{"compound": "Zn₄BeS₅(100) slab", "space_group": "#119", "method": "RPBE", "ΔE_H (RPBE) [eV]": 2.01}
{"compound": "ThAu2", "space_group": "P6/mmm", "system": "(11-22) surface", "method": "r²SCAN+rVV10", "work function Φ [eV]": 3.54}
{"compound": "GaTi₂F₉", "space_group": "#164", "method": "r²SCAN", "mass density [g/cm³]": 3.20, "energy relative to competing phases [meV atom⁻¹]": 21, "E_coh [eV atom⁻¹]": 5.06}
{"compound": "Hf₃Au₄", "space_group": "#139", "method": "r²SCAN", "net magnetization [μ_B/atom]": 0.00}
{"compound": "NbSeOF₇", "space_group": "#62", "method": "HSE06", "computed smallest direct gap [eV]": 6.36, "computed fundamental gap including spin–orbit effects [eV]": 6.34}
{"compound": "barium metasilicate (BaSiO₃)", "space_group": "#19", "system": "(001) surface", "method": "r²SCAN", "cation-site H₂O adsorption energy [eV]": -0.93, "cation-site NH₃ adsorption energy [eV]": -0.75, "cation-site adsorption energy of H₂O relative to that of NH₃ [eV]": -0.18}
{"compound": "Bi₃InS₆", "space_group": "#160", "method": "G0W0 from r²SCAN (with r²SCAN's spin-orbit coupling added)", "computed lowest direct G₀W₀ quasiparticle gap including SOC [eV]": 1.15, "computed G0W0+SOC direct–fundamental gap difference [eV]": 0.03}
{"compound": "lithium lead iodide (LiPbI₃)", "space_group": "#148", "method": "r²SCAN+rVV10", "E_form [eV atom⁻¹]": -0.95}
{"compound": "Y₂Si₃O₉", "space_group": "#193", "method": "r²SCAN", "E_form [eV atom⁻¹]": -3.36}
{"compound": "MgZn7O8", "space_group": "P3m1", "system": "Bi on Mg's site", "method": "a hydrogen-like model (on r²SCAN's band mass)", "remark": "a hydrogen-like estimate", "defect donor level below the conduction band edge [eV]": 0.04}
{"compound": "ScHfGe₄", "space_group": "#38", "method": "r²SCAN", "G [GPa]": 72, "Young modulus [GPa]": 175}
{"compound": "AuSbTe(100) slab", "space_group": "#12", "method": "learned potential, on a structure that it relaxed and DFT didn't", "MLIP adsorption energy of H (MLIP-relaxed structure, no DFT relaxation) [eV]": 0.34}